Formula	System	Theory	Remark	Principal ⁵⁵Mn hyperfine value (smallest in size) [MHz]	Principal ⁵⁵Mn hyperfine value (middle in size) [MHz]	Principal ⁵⁵Mn hyperfine value (largest in size) [MHz]	Core-polarization part of the isotropic ⁵⁵Mn hyperfine coupling [MHz]
rutile (titanium(IV) oxide)	manganese replacing titanium (MnTi), charge +1, spin 2, about C1 symmetry, nucleus: Mn with 6 O at 1.86 to 1.96 Å, part of the defect and with the most spin	hybrid DFT (HSE06)	transition-metal guests' couplings missed their lab check; a lower, rearranged state exists; the orbital term is left out, and may be large	-98.1	-104	-107	-185